DFT results

compound	case	functional	remark	result
single gas-phase pair of neutral As and Xe atoms	vs. E_cm, classical scattering on the repulsive part of V(r), lowest state found	scalar-relativistic Hartree-Fock	not checked against measurements	diffusion cross section at 100 eV 5.33 Å²; diffusion cross section at 300 eV 3.22 Å²; diffusion cross section at 1000 eV 1.76 Å²; diffusion cross section at 3000 eV 0.914 Å²
single gas-phase pair of neutral Be and F atoms	vs. E_cm, classical scattering on the repulsive part of V(r), lowest state found	scalar-relativistic PBE0	not checked against measurements	diffusion cross section at 100 eV 1.15 Å²; diffusion cross section at 300 eV 0.526 Å²; diffusion cross section at 1000 eV 0.177 Å²; diffusion cross section at 3000 eV 0.0559 Å²
single gas-phase pair of neutral Ag and Lu atoms	vs. E_cm, classical scattering on the repulsive part of V(r), lowest state found	scalar-relativistic r2SCAN	not checked against measurements	diffusion cross section at 100 eV 4.99 Å²; diffusion cross section at 300 eV 3.27 Å²; diffusion cross section at 1000 eV 1.93 Å²; diffusion cross section at 3000 eV 1.10 Å²
single gas-phase pair of neutral Na and Re atoms	vs. E_cm, classical scattering on the repulsive part of V(r), lowest state found	scalar-relativistic ωB97M-V	not checked against measurements	diffusion cross section at 100 eV 3.64 Å²; diffusion cross section at 300 eV 2.14 Å²; diffusion cross section at 1000 eV 1.10 Å²; diffusion cross section at 3000 eV 0.553 Å²
an isolated pair of neutral S and Se atoms	lowest electronic state found, classical scattering by the repulsive part of the potential, by centre-of-mass energy	scalar-relativistic r2SCAN	not checked against measurements	diffusion cross section at 100 eV 3.66 Å²; diffusion cross section at 300 eV 2.12 Å²; diffusion cross section at 1000 eV 1.05 Å²; diffusion cross section at 3000 eV 0.500 Å²
single gas-phase pair of neutral Na and Tc atoms	vs. E_cm, classical scattering on the repulsive part of V(r), lowest state found	scalar-relativistic ωB97M-V	not checked against measurements	diffusion cross section at 100 eV 3.42 Å²; diffusion cross section at 300 eV 1.94 Å²; diffusion cross section at 1000 eV 0.960 Å²; diffusion cross section at 3000 eV 0.453 Å²
single gas-phase pair of neutral Sc and Rh atoms	vs. E_cm, classical scattering on the repulsive part of V(r), lowest state found	scalar-relativistic r2SCAN	not checked against measurements	diffusion cross section at 100 eV 3.65 Å²; diffusion cross section at 300 eV 2.37 Å²; diffusion cross section at 1000 eV 1.34 Å²; diffusion cross section at 3000 eV 0.679 Å²
single gas-phase pair of neutral Ni and Kr atoms	vs. E_cm, classical scattering on the repulsive part of V(r), lowest state found	scalar-relativistic CCSD(T)	not checked against measurements; less sure, as one determinant describes the pair poorly	diffusion cross section at 100 eV 3.68 Å²; diffusion cross section at 300 eV 2.34 Å²; diffusion cross section at 1000 eV 1.33 Å²; diffusion cross section at 3000 eV 0.678 Å²
single gas-phase pair of neutral Rb and Zr atoms	vs. E_cm, classical scattering on the repulsive part of V(r), lowest state found	scalar-relativistic CCSD(T)	not checked against measurements	diffusion cross section at 100 eV 5.14 Å²; diffusion cross section at 300 eV 3.12 Å²; diffusion cross section at 1000 eV 1.61 Å²; diffusion cross section at 3000 eV 0.839 Å²
single gas-phase pair of neutral V atoms	vs. E_cm, classical scattering on the repulsive part of V(r), lowest state found	scalar-relativistic CCSD(T)	not checked against measurements	diffusion cross section at 100 eV 2.82 Å²; diffusion cross section at 300 eV 1.78 Å²; diffusion cross section at 1000 eV 0.980 Å²; diffusion cross section at 3000 eV 0.478 Å²
an isolated pair of neutral N and Ni atoms	lowest electronic state found, classical scattering by the repulsive part of the potential, by centre-of-mass energy	scalar-relativistic r2SCAN	not checked against measurements	diffusion cross section at 100 eV 1.89 Å²; diffusion cross section at 300 eV 1.11 Å²; diffusion cross section at 1000 eV 0.557 Å²; diffusion cross section at 3000 eV 0.237 Å²
single gas-phase pair of neutral Be and Y atoms	vs. E_cm, classical scattering on the repulsive part of V(r), lowest state found	scalar-relativistic Hartree-Fock	not checked against measurements	diffusion cross section at 100 eV 2.40 Å²; diffusion cross section at 300 eV 1.23 Å²; diffusion cross section at 1000 eV 0.525 Å²; diffusion cross section at 3000 eV 0.204 Å²
single gas-phase pair of neutral Rb and Lu atoms	vs. E_cm, classical scattering on the repulsive part of V(r), lowest state found	scalar-relativistic r2SCAN	not checked against measurements	diffusion cross section at 100 eV 5.12 Å²; diffusion cross section at 300 eV 3.19 Å²; diffusion cross section at 1000 eV 1.78 Å²; diffusion cross section at 3000 eV 0.989 Å²
an isolated pair of neutral Ge and Cd atoms	lowest electronic state found, classical scattering by the repulsive part of the potential, by centre-of-mass energy	scalar-relativistic MP2	not checked against measurements	diffusion cross section at 100 eV 4.47 Å²; diffusion cross section at 300 eV 2.90 Å²
single gas-phase pair of neutral O and Ge atoms	vs. E_cm, classical scattering on the repulsive part of V(r), lowest state found	scalar-relativistic r2SCAN	not checked against measurements	diffusion cross section at 100 eV 2.41 Å²; diffusion cross section at 300 eV 1.40 Å²; diffusion cross section at 1000 eV 0.657 Å²; diffusion cross section at 3000 eV 0.296 Å²
an isolated pair of neutral Ca and Kr atoms	lowest electronic state found, classical scattering by the repulsive part of the potential, by centre-of-mass energy	scalar-relativistic LDA	not checked against measurements	diffusion cross section at 100 eV 4.39 Å²; diffusion cross section at 300 eV 2.52 Å²; diffusion cross section at 1000 eV 1.21 Å²; diffusion cross section at 3000 eV 0.585 Å²